Compound & System & Functional & Remark & Average Bader charge per cation in cation layer 1 from each surface, both sides averaged [e] & Average Bader charge per cation in cation layer 2 from each surface, both sides averaged [e] & Average Bader charge per cation in cation layer 3 from each surface, both sides averaged [e] \\
\hline
freestanding ZrO2 membrane with (101) faces and 5 cation layers, derived from the tetragonal P42/nmc polymorph & indices based on a 3.6 × 3.6 × 5.2 Å unit cell, 1×2 in-plane supercell, no adsorbates & r2SCAN+rVV10 & not checked against measurements & 2.66 & 2.69 & 2.69 \\